Calculated properties

| formula | space group | functional | result |
|---|---|---|---|
| LiPdGeO4 | #74 | r2SCAN shifted to the HSE06 gap | refractive index n (λ → ∞) 2.30; high-frequency dielectric constant 5.31; n at 589 nm 2.62; Δn (long-wavelength limit) 0.135; optical birefringence at 589 nm 0.324; photon energy at which the direct absorption coefficient reaches 1 μm⁻¹ 2.31 eV |
| AgC2N3 | Pnma | r2SCAN+rVV10 shifted to the HSE06 gap | refractive index n (λ → ∞) 1.95; high-frequency dielectric constant 3.79; n at 589 nm 2.00; Δn (long-wavelength limit) 0.637; optical birefringence at 589 nm 0.688; V-number 27 |
| CsKV2Cl8 | R-3 | r2SCAN+U+rVV10 shifted to the HSE06 gap | refractive index n (λ → ∞) 1.68; high-frequency dielectric constant 2.84; n at 589 nm 1.72; Δn (long-wavelength limit) 0.003; optical birefringence at 589 nm 0.004; V-number 26 |
| CaGa4S7 | #31 | r2SCAN shifted to the HSE06 gap | refractive index n (λ → ∞) 2.23; high-frequency dielectric constant 4.97; n at 589 nm 2.32; Δn (long-wavelength limit) 0.059; optical birefringence at 589 nm 0.068; V-number 18 |
| SrNb6O16 | #38 | r2SCAN shifted to the HSE06 gap | refractive index n (λ → ∞) 2.29; high-frequency dielectric constant 5.22; n at 589 nm 2.38; Δn (long-wavelength limit) 0.277; optical birefringence at 589 nm 0.338; V-number 18 |
| GaPSe4 | P222 | r2SCAN+rVV10 shifted to the HSE06 gap | refractive index n (λ → ∞) 2.43; high-frequency dielectric constant 5.90; n at 589 nm 2.60; Δn (long-wavelength limit) 0.167; optical birefringence at 589 nm 0.173; photon energy at which the direct absorption coefficient reaches 1 μm⁻¹ 2.73 eV |
| Cs3Pm2TmTe6 | #12 | r2SCAN+rVV10 shifted to the HSE06 gap | refractive index n (λ → ∞) 2.48; high-frequency dielectric constant 6.14; n at 589 nm 2.79; Δn (long-wavelength limit) 0.123; optical birefringence at 589 nm 0.237; photon energy at which the direct absorption coefficient reaches 1 μm⁻¹ 2.70 eV |
| AgPaCl6 | C2/m | r2SCAN+rVV10 shifted to the HSE06 gap | refractive index n (λ → ∞) 1.93; high-frequency dielectric constant 3.74; n at 589 nm 2.01; Δn (long-wavelength limit) 0.090; optical birefringence at 589 nm 0.134; V-number 15 |
| Rb2Ba2UO6 | #12 | r2SCAN shifted to the HSE06 gap | refractive index n (λ → ∞) 1.76; high-frequency dielectric constant 3.11; n at 589 nm 1.80; Δn (long-wavelength limit) 0.089; optical birefringence at 589 nm 0.097; V-number 34 |
| USnF6 | #13 | r2SCAN+rVV10 shifted to the HSE06 gap | refractive index n (λ → ∞) 1.68; high-frequency dielectric constant 2.82; n at 589 nm 1.70; Δn (long-wavelength limit) 0.049; optical birefringence at 589 nm 0.056; V-number 41 |
| Na2Tl3I3Br2 | #139 | r2SCAN+rVV10 shifted to the HSE06 gap | refractive index n (λ → ∞) 2.09; high-frequency dielectric constant 4.36; n at 589 nm 2.22; Δn (long-wavelength limit) 0.058; optical birefringence at 589 nm 0.094; V-number 11 |
| Ra2CaCu2HgO6 | P4/mmm | r2SCAN shifted to the HSE06 gap | refractive index n (λ → ∞) 2.31; high-frequency dielectric constant 5.34; n at 589 nm 2.70; Δn (long-wavelength limit) 0.280; optical birefringence at 589 nm 0.720; photon energy at which the direct absorption coefficient reaches 1 μm⁻¹ 2.57 eV |
| Sr4P2Se | #227 | r2SCAN+rVV10 shifted to the HSE06 gap | refractive index n (λ → ∞) 2.24; high-frequency dielectric constant 5.02; n at 589 nm 2.47; photon energy at which the direct absorption coefficient reaches 1 μm⁻¹ 2.74 eV; calculated E_onset − E_g 0.92 eV; photon energy at which the direct absorption coefficient reaches 10 μm⁻¹ 2.92 eV |
| YbMoO4Cl | #2 | r2SCAN shifted to the HSE06 gap | refractive index n (λ → ∞) 1.88; high-frequency dielectric constant 3.55; n at 589 nm 1.92; Δn (long-wavelength limit) 0.100; optical birefringence at 589 nm 0.120; V-number 28 |
| CsRbIn2I8 | #148 | r2SCAN+rVV10 shifted to the HSE06 gap | refractive index n (λ → ∞) 1.93; high-frequency dielectric constant 3.73; n at 589 nm 2.01; Δn (long-wavelength limit) 0.028; optical birefringence at 589 nm 0.040; V-number 15 |
| C14H14CuIN2O2 | #7 | r2SCAN+rVV10 shifted to the HSE06 gap | refractive index n (λ → ∞) 1.96; high-frequency dielectric constant 3.84; n at 589 nm 1.95; Δn (long-wavelength limit) 0.220; optical birefringence at 589 nm 0.273; photon energy at which the direct absorption coefficient reaches 1 μm⁻¹ 1.67 eV |